Simulation summary

Task: estimate the DFT (r2SCAN) result for WNiRu2 [P4/mmm].
Answer: volume per atom 13.3 Å³/atom